First-principles data

compound, system, method, remark, result
"SiOCH, modeled as methylated amorphous SiO2 with 2.8 Si-CH3 and 1.4 OH per nm²", "reaction O-H* + AlCl3 → O-AlCl2* + HCl, 1.45 nm² supercell", ωB97M-V//r2SCAN+rVV10 with a CCSD(T) cluster correction, r2SCAN+rVV10 missed its lab check on barriers; a lower path may exist; one patch of a glass that a learned potential made; the slab may have a lower form, apparent activation energy relative to the separated reactants -0.59 eV
clean (100)-oriented TiN surface, "reaction Ru(EtCp)(dmpd) → Ru(EtCp)* + dmpd* (Ru(EtCp)(dmpd) = (2,4-dimethylpentadienyl)(ethylcyclopentadienyl)ruthenium) at a full inhibitor layer of butanal (bound by butanal → C4H7O* + ½ H2; 5.6 per nm²), less one molecule per cell,, 1.78 nm² supercell", r2SCAN+rVV10, "not checked against measurements; from a constrained structure, not a true saddle", "apparent activation energy relative to the separated reactants 4.91 eV; activation barrier from the adsorbed state 5.70 eV; ETS(inhibited) − ETS(uninhibited), each at its best site 4.82 eV"
bare W(110), "reaction Mo(CO)6 → Mo(CO)5* + CO*, 1.13 nm² cell", r2SCAN+rVV10, "this method missed its lab check on barriers; from a constrained structure, not a true saddle", apparent activation energy relative to the separated reactants -5.60 eV
clean Si(111)-2×2 with adatoms, "reaction NH3(g) → NH2* + H* (dissociative adsorption; NH2 goes to the Si adatom and H to the Si rest atom) at an adatom and the nearest rest atom (bare Si and bare Si), 1.54 nm² supercell", HSE06-D3(BJ)//r2SCAN+rVV10, r2SCAN+rVV10 missed its lab check on barriers; a spin crossing wasn't calculated, "energy of the transition state with respect to the infinitely separated reactants -0.32 eV; reverse activation barrier Ea,r 1.84 eV"